Computed values

intermetallic PtPdMg₂ in C2/m, #12 by DFT (PBE) => mean distance from the Mg site to its 12 nearest neighbours 2.877 Å